Simulation summary

Calculations on the (100) facet of stishovite (silicon dioxide) (space group P42/mnm) (6.3 Å film) with PBEsol yield an ionization energy of 8.74 eV. When SiO2 (amorphous) is measured, the ionisation energy is 9.4 eV.
With PBEsol, we obtain for the point defect Zr_Hf in cubic Hf4Co7Ge6 (space group Im-3m) (25% Zr) a density of states within about 0.4 eV of the Fermi level of 0.492 states/eV per atom.
Calculations on Sr2HfRuO6 (space group I4/m) with PBE yield a density of states within about 0.4 eV of the Fermi level of 0.284 states/eV per atom, a spin polarisation near the Fermi level of -69.80 % and a largest spin moment on one atom of 1.333 μB.
With PET-OMat-S (machine-learned potential), we obtain for a (010)-oriented orthorhombic W5Mo surface (space group Cmmm) (4.5 Å film) a surface energy of 2.96 J/m2.
With HSE06, we obtain for a (10-10) film of MgTe (about 7 Å thick) a theoretical smallest direct gap of 2.595 eV.
Calculations on a freestanding sheet of rhombohedral bismuth(III) selenide (space group R-3m) (2 layers) with HSE06@PBE yield an electron affinity of 4.92 eV.
With SevenNet-0 (machine-learned potential), we obtain for monoclinic ordered Cd0.25Zn0.75O (space group Cm) a lowest optical phonon at the zone centre (negative if imaginary) of 67.31 cm⁻¹.
Calculations on the point defect P_O (next to 1 Ga and 3 In) in rhombohedral GaZnInO4 (space group R3m) (1 in 16) with LDA (remark: doubtful) yield a net spin moment of the cell of 0.345 μB and a largest spin moment on one atom of 0.173 μB.
With LDA, we obtain for a (110)-oriented tetragonal Y2Sc2InN5 surface (space group I4/mmm) (9.5 Å film) (remark: doubtful: it includes the strain energy of another functional's geometry) a surface energy of 1.15 J/m2.
With MEAM (force field), we obtain for a (11-20)-oriented rhombohedral iron palladium surface (space group R-3m) (8.0 Å film) a surface energy of 2.02 J/m2.
With WC, we obtain for the (100) surface of RuB2 (space group Pmmn) (7.1 Å film) a density of states within about 0.2 eV of the Fermi level of 0.289 states/eV per atom.
Calculations on the neutral point defect Mo_Hf in cubic HfMo2 (space group Fd-3m) (24-atom cell) with LDA yield a density of states within about 0.4 eV of the Fermi level of 0.691 states/eV per atom.
Calculations on monoclinic lanthanum yttrium oxide (space group C2/m) with MACE-MPA-0+D3(BJ) (machine-learned potential) yield a volume of 14.9 Å³/atom.
With optB88-vdW, we obtain for tetragonal TiMoN (space group I41md) a theoretical band gap of 0.00 eV.
Calculations on Cu2H2OS (space group Pm) (under +0.8% of biaxial strain in the (001) plane (on the ordered crystal's own axes)) with PBE yield a lattice constant a of 4.328 Å, a lattice constant b of 3.790 Å and a lattice constant c of 4.354 Å.
Calculations on a (001)-oriented tetragonal Fe4Co surface (space group I4/mmm) (14.3 Å film) with r²SCAN+rVV10 yield a work function of 3.80 eV.
Calculations on trigonal niobium subcarbide (space group P-3m1) with PBEsol yield a lattice constant a of 3.108 Å and a lattice constant c of 4.947 Å. When it is measured, a = 3.122, c = 4.964 Å (Mo2C type).
With PBE, we obtain for Ag substituting for Na in NaFeO2 (space group C2/m) (1 in 8) a net spin moment of the cell of 0.001 μB and a largest spin moment on one atom of 4.035 μB.
With SCAN, we obtain for the neutral point defect P_i in monoclinic Al3NPSb (space group Cm) (36-atom cell) a density of states within about 0.4 eV of the Fermi level of 0.116 states/eV per atom.
With PBE, we obtain for the point defect Ti_Nb in tetragonal Ta2NbC2Si (space group I4mm) (1 in 5) a substitution energy of -0.62 eV.
Calculations on a freestanding sheet of orthorhombic Ge2PBr (space group Pmn21) (2 layers) with rev-vdW-DF2 yield a theoretical smallest direct gap of 1.188 eV.
Calculations on the point defect Ge_Si in orthorhombic nickel monosilicide (space group Pmmn) (1 in 16) with PET-OMat-S (machine-learned potential) yield a substitution energy of 0.64 eV.
Calculations on rhombohedral ordered Al0.5In0.5GaO3 (space group R3) with PBE (remark: doubtful: it includes the strain energy of another functional's geometry) yield an energy of formation of -1.99 eV/atom.
Calculations on the point defect B_C (next to 1 Nb, 3 Ta and 2 Ti) in monoclinic TiTa2NbC4 (space group P2/m) (25% B) with PBEsol yield a lattice constant a of 5.439 Å, a lattice constant b of 3.141 Å, a lattice constant c of 5.442 Å, a mean distance from the doped site to its 6 nearest neighbours of 2.239 Å and a change in volume per atom of 2.087 %.